Simulation summary

## Rb2AgSbCl6 (space group Fm-3m)
HSE results
net magnetic moment: 0.0 μB/atom